Within r2SCAN+rVV10, trigonal MgI2(0001) on top of hexagonal BN(0001) is found to have a work of separation W_sep of 0.240 J m-2, a shortest interfacial contact distance of 3.83 Å and an interfacial dipole of 0.119 eV.
Be2Ni2RuTm(110) [#65] (without spin polarization) was studied in r2SCAN, where its surface energy equals 2.27 J m-2.
hexagonal TaS2(0001) on top of hexagonal Ta2GaC(0001) was studied in r2SCAN+rVV10, where its work of separation W_sep equals 2.93 J m-2, its shortest interfacial contact distance equals 2.43 Å and its V_CPD equals 0.983 eV.
the hexagonal MoS2(0001)/rhombohedral Bi2Se3(0001) heterointerface was studied in r2SCAN+rVV10 with HSE06 band edges, where its VBO (film relative to the substrate) equals 0.212 eV and its CBO (film relative to the substrate) equals 1.44 eV.